DFT results

LDA gives rhombohedral ZnHfN₂ (R3̄m) a C33 of 366.1 GPa, a C44 of 39.68 GPa and a Hill-averaged Poisson ratio of 0.343.
r2SCAN predicts that anti-Ruddlesden–Popper Ca4As2O (I4/mmm) has a C33 of 119.2 GPa, a C44 of 41.52 GPa, a Hill-averaged Poisson ratio of 0.206, a polycrystalline longitudinal sound velocity of 6.022 km s⁻¹, a transverse acoustic velocity vT in polycrystalline form of 3.665 km s⁻¹ and a Debye temperature (elastic) of 425.4 K.
PBEsol predicts that tetragonal Mg₉InSi₂ (P4/mmm) has a C33 of 91.14 GPa, a C44 of 26.12 GPa, a Hill-averaged Poisson ratio of 0.271, a polycrystalline longitudinal sound velocity of 5.612 km s⁻¹, a transverse acoustic velocity vT in polycrystalline form of 3.147 km s⁻¹ and a Debye temperature (elastic) of 384.2 K.
PBEsol predicts that tetragonal K₂AgAuH₆ (I4/mmm) has a C33 of 38.31 GPa, a C44 of 17.71 GPa, a max. Γ phonon freq. (computed cell) of 1720 cm-1, a mixing enthalpy with respect to I4/mmm KAuH₃ and I4/mmm KAgH₃ of -23.74 meV atom⁻¹, a Hill-averaged Poisson ratio of 0.199 and a polycrystalline longitudinal sound velocity of 2.987 km s⁻¹.
PBE0 gives tetragonal Ag₂Cu₂TiS₄ (I4̄2m) a C33 of 81.01 GPa, a C44 of 17.83 GPa, a Hill-averaged Poisson ratio of 0.321, a polycrystalline longitudinal sound velocity of 4.274 km s⁻¹, a transverse acoustic velocity vT in polycrystalline form of 2.193 km s⁻¹ and a Debye temperature (elastic) of 268.1 K.
PBEsol predicts that rhombohedral CsK₂InCl₆ (R3) has a C33 of 18.10 GPa, a C44 of 6.79 GPa, a Hill-averaged Poisson ratio of 0.351, a polycrystalline longitudinal sound velocity of 2.932 km s⁻¹, a transverse acoustic velocity vT in polycrystalline form of 1.406 km s⁻¹ and a Debye temperature (elastic) of 145.5 K.
PBEsol gives tetragonal ScNi₂Ge₂ (I4/mmm) a C33 of 213.1 GPa, a C44 of 53.15 GPa, a Hill-averaged Poisson ratio of 0.356, a polycrystalline longitudinal sound velocity of 5.268 km s⁻¹, a transverse acoustic velocity vT in polycrystalline form of 2.488 km s⁻¹ and a Debye temperature (elastic) of 340.5 K.
PBEsol predicts that tetragonal Ca₃SnTe₄ (I4̄2m) has a C33 of 29.09 GPa, a C44 of 1.03 GPa, a Hill-averaged Poisson ratio of 0.474, a polycrystalline longitudinal sound velocity of 2.813 km s⁻¹, a transverse acoustic velocity vT in polycrystalline form of 0.625 km s⁻¹ and a Debye temperature (elastic) of 60.61 K.
PBEsol predicts that Pb2GeS2Se (I4/mmm) has a C33 of 136.0 GPa, a C44 of 12.44 GPa, a Hill-averaged Poisson ratio of 0.289, a polycrystalline longitudinal sound velocity of 3.669 km s⁻¹, a transverse acoustic velocity vT in polycrystalline form of 1.998 km s⁻¹ and a Debye temperature (elastic) of 229.0 K.
PBEsol predicts that TlSnGaF6 (P3) has a C33 of 14.22 GPa, a C44 of 10.60 GPa, a Hill-averaged Poisson ratio of 0.262, a polycrystalline longitudinal sound velocity of 2.319 km s⁻¹, a transverse acoustic velocity vT in polycrystalline form of 1.317 km s⁻¹ and a Debye temperature (elastic) of 169.8 K.
PBEsol predicts that hexagonal YIr₂Al₃ (P6/mmm) has a C33 of 352.4 GPa, a C44 of 75.24 GPa, a direction-averaged Drude plasma frequency of 5.062 eV, a c-axis unscreened plasma energy of 6.966 eV, a ρ0λ averaged over transport directions of 11.46 10⁻¹⁶ Ω m² and a basal-plane ρλ of 15.90 10⁻¹⁶ Ω m².
PBEsol gives HfZrNbN3 (P-6m2) a C33 of 566.5 GPa, a C44 of 137.8 GPa, a Hill-averaged Poisson ratio of 0.260, a polycrystalline longitudinal sound velocity of 7.155 km s⁻¹, a transverse acoustic velocity vT in polycrystalline form of 4.073 km s⁻¹ and a Debye temperature (elastic) of 602.8 K.
HISS predicts that rhombohedral MgZnSe₂ (R3̄m) has a C33 of 143.0 GPa, a C44 of 26.72 GPa, a Hill-averaged Poisson ratio of 0.333, a polycrystalline longitudinal sound velocity of 4.640 km s⁻¹, a transverse acoustic velocity vT in polycrystalline form of 2.324 km s⁻¹ and a Debye temperature (elastic) of 288.1 K.
PBEsol predicts that trigonal Ba₂SrTi₃O₉ (P3m1) has a C33 of 257.1 GPa, a C44 of 42.70 GPa, a Hill-averaged Poisson ratio of 0.303, a polycrystalline longitudinal sound velocity of 6.065 km s⁻¹, a transverse acoustic velocity vT in polycrystalline form of 3.226 km s⁻¹ and a Debye temperature (elastic) of 463.8 K.
PBEsol predicts that Sc4InAl (P-6m2) has a C33 of 140.0 GPa, a C44 of 47.13 GPa, a direction-averaged Drude plasma frequency of 2.930 eV, an in-plane Drude plasma frequency of 2.497 eV, a c-axis unscreened plasma energy of 3.646 eV and a ρ0λ averaged over transport directions of 13.48 10⁻¹⁶ Ω m².
PBEsol predicts that trigonal NaCaLaCl₆ (P3) has a C33 of 61.31 GPa, a C44 of 24.55 GPa, a Hill-averaged Poisson ratio of 0.303, a polycrystalline longitudinal sound velocity of 4.500 km s⁻¹, a transverse acoustic velocity vT in polycrystalline form of 2.390 km s⁻¹ and a Debye temperature (elastic) of 280.0 K.
PBEsol predicts that Gd3ZrO (P-4m2) has a C33 of 118.8 GPa, a C44 of 53.15 GPa, a largest atomic spin magnetic moment of 6.941 μB, a Hill-averaged Poisson ratio of 0.274, a polycrystalline longitudinal sound velocity of 3.934 km s⁻¹ and a transverse acoustic velocity vT in polycrystalline form of 2.196 km s⁻¹.
rVV10 gives trigonal Ti₃PtSe₈ (P3̄m1) a C33 of 42.39 GPa, a C44 of 13.85 GPa and a Hill-averaged Poisson ratio of 0.264.
PBEsol gives SrAg5Zn (I-4m2) a C33 of 145.9 GPa, a C44 of 20.40 GPa and a Hill-averaged Poisson ratio of 0.388.
PBEsol gives Ta2RuAlN2 (P4/nmm) a C33 of 270.1 GPa, a C44 of 10.03 GPa and a Hill-averaged Poisson ratio of 0.366.
PBEsol gives tetragonal ScKF₄ (P4/mmm) a C33 of 135.7 GPa, a C44 of 21.14 GPa, a Hill-averaged Poisson ratio of 0.293, a polycrystalline longitudinal sound velocity of 6.271 km s⁻¹, a transverse acoustic velocity vT in polycrystalline form of 3.392 km s⁻¹ and a Debye temperature (elastic) of 475.4 K.
PBEsol gives tetragonal Zn₂SnSiP₄ (I4̄) a C33 of 123.1 GPa, a C44 of 60.51 GPa, a Hill-averaged Poisson ratio of 0.261, a polycrystalline longitudinal sound velocity of 5.933 km s⁻¹, a transverse acoustic velocity vT in polycrystalline form of 3.373 km s⁻¹ and a Debye temperature (elastic) of 408.4 K.
HSE06 predicts that tetragonal Ru₂CoAl₃ (P4/mmm) has a C33 of 392.7 GPa, a C44 of 130.8 GPa, a Hill-averaged Poisson ratio of 0.243, a polycrystalline longitudinal sound velocity of 7.196 km s⁻¹, a transverse acoustic velocity vT in polycrystalline form of 4.193 km s⁻¹ and a Debye temperature (elastic) of 596.0 K.
PBEsol predicts that HfZr3Cu2 (P4mm) has a C33 of 160.8 GPa, a C44 of 69.18 GPa, a direction-averaged Drude plasma frequency of 3.726 eV, an in-plane Drude plasma frequency of 3.933 eV, a c-axis unscreened plasma energy of 3.273 eV and a ρ0λ averaged over transport directions of 16.47 10⁻¹⁶ Ω m².